First-principles data

* CH3N(CH3)CH2CN(CH3)CH3 on Al/Ni-terminated NiAl(110): rev-vdW-DF2 shortest N-Al distance (adsorbate N, surface Al) 2.10 Å, shortest C-Ni distance (adsorbate C, surface Ni) 1.97 Å, shortest C-Al distance (adsorbate C, surface Al) 2.06 Å, length of the longest C-N bond within the adsorbed species 1.53 Å, length of the C–C bond in the adsorbed state 1.53 Å
* SiH3(NEt2) adsorbed on bare α-Al2O3(0001), coverage 0.73 per nm², intact: r²SCAN+rVV10 (remark: partly dissociated, with a bond stretched by over 18%; at best metastable, as a reacted form is lower in r2SCAN+rVV10) shortest adsorbate–surface N–Al distance 1.90 Å, shortest adsorbate–surface Si–O distance 1.72 Å, shortest adsorbate–surface H–Al distance 1.67 Å, largest Si-H bond length change upon adsorption 0.283 Å, largest Si-N bond length change upon adsorption 0.237 Å, largest C-N bond length change upon adsorption 0.030 Å